Computed values

Au1 Hf2 Pt1, (001)-oriented film, around 13 Å in thickness, indices relative to the ordered structure's axes, outermost Hf exchanged for Sc by r2SCAN -> calculated bandgap energy 0.00 eV
Mo1 V10(001) slab (C2/m, monoclinic), film 11.2 angstroms in thickness by HISS -> calculated bandgap energy 0.00 eV